DFT results

- Cd2SeS [No. 115]: SCAN (remark: doubtful: it includes the strain energy of another functional's geometry) formation energy referenced to the F-43m phases of CdS and CdSe 6.021 meV/atom